Calculated properties

Q: What does PBEsol give for tetragonal BeOsPb in I4mm?
A: The elastic tensor component C44 is 71.29 GPa, the VRH Poisson's ratio is 0.240, the vL (polycrystal) is 4.153 km/s, the isotropic aggregate VS is 2.428 km/s and the Debye temperature (elastic) is 320.5 K.